## trigonal PbTa2K3O9 [P-3m1], neutral missing oxygen atom (next to 1 Pb and 1 Ta), 30-atom host supercell, chemical potentials taken from the elemental phases
r2SCAN results
defect formation enthalpy ΔH_f: -0.15 eV

## tetragonal Sn2Ir2Ba [I4/mmm], neutral missing barium atom, 25-atom host supercell, chemical potentials taken from the elemental phases
PBEsol results
defect formation enthalpy ΔH_f: 3.16 eV

## monoclinic GaIn2P3 [P2_1], neutral native phosphorus interstitial, 24-atom host supercell, chemical potentials taken from the elemental phases
rMS-RPBEl results
remark: doubtful: it includes the strain energy of another functional's geometry
defect formation enthalpy ΔH_f: 3.31 eV

## trigonal Al2InScN4 [P3m1], neutral missing nitrogen atom (next to 3 Al and 1 In), 32-atom host supercell, chemical potentials taken from the elemental phases
SevenNet-0 (machine-learned potential) results
defect formation enthalpy ΔH_f: 3.62 eV

## monoclinic GaNaK2I4 [P2/m], neutral gallium on the iodine site (next to 2 Ga, 3 K and 1 Na), 32-atom host supercell, chemical potentials taken from the elemental phases
PBEsol results
defect formation enthalpy ΔH_f: 4.35 eV

## cubic IrBaCsH6 [F-43m], neutral native barium interstitial, 72-atom host supercell, chemical potentials taken from the elemental phases
r2SCAN results
remark: doubtful: it includes the strain energy of another functional's geometry
defect formation enthalpy ΔH_f: 2.39 eV

## tetragonal Al2In2AsSb3 [P-4m2], neutral arsenic on the antimony site (next to 4 In), 32-atom host supercell, chemical potentials taken from the elemental phases
SCAN+rVV10 results
remark: doubtful: it includes the strain energy of another functional's geometry
defect formation enthalpy ΔH_f: -0.25 eV

## rhombohedral HgCd6S5Se2 [R3m], neutral missing cadmium atom (site 6 of 6), 42-atom host supercell, chemical potentials taken from the elemental phases
HSE06 results
remark: doubtful: it includes the strain energy of another functional's geometry
defect formation enthalpy ΔH_f: 5.14 eV

## AuCu5Sn3Bi3 [P3m1], neutral Cu vacancy (site 4 of 5), 36-atom cell, from the pure elements
HSE06 results
remark: doubtful: it includes the strain energy of another functional's geometry
defect formation enthalpy ΔH_f: 0.46 eV

## tetragonal AlGa3Rh4La2 [P-4m2], neutral aluminum on the rhodium site (site 1 of 3), 30-atom host supercell, chemical potentials taken from the elemental phases
r²SCAN+D3(BJ)-ATM results
defect formation enthalpy ΔH_f: 1.24 eV

## hexagonal SnInTi4C2 [P-6m2], neutral missing titanium atom (site 1 of 2), 32-atom host supercell, chemical potentials taken from the elemental phases
r2SCAN results
defect formation enthalpy ΔH_f: 4.07 eV

## Ca2HgI4 [R-3m], neutral Ca vacancy, 28-atom cell, from the pure elements
r²SCAN+rVV10 results
defect formation enthalpy ΔH_f: 5.56 eV